Computed values

Within r²SCAN+rVV10, a surface Hf atom (bonded to 6 O, and to O of the adsorbate; 1.1 Å below the adsorbate-free surface's top heavy atom) beside the adsorbed product of the step O-HfCl3* + H2O → O-HfCl2(OH)* + HCl (earlier: HfCl4 binds at O-H and loses Cl as HCl) on surface-hydroxylated m-HfO$_{2}$(001) (7.6 OH_br/nm²) (surface concentration Γ = 0.95 nm⁻²) (remark: the product may have lower forms) is found to have a shortest bond length Hf-O of 2.06 Å, a longest bond length Hf-O of 2.28 Å and a bond length Hf-O (to the adsorbate) of 2.19 Å.